## gaseous NiMe2(tmeda)⁺, doublet, cation of: dimethyl(tetramethylethylenediamine)nickel
ωB97X-D3(BJ) results
max. Hirshfeld spin population per Me ligand: 0.01
Hirshfeld spin population on the tetramethylethylenediamine ligand: 0.09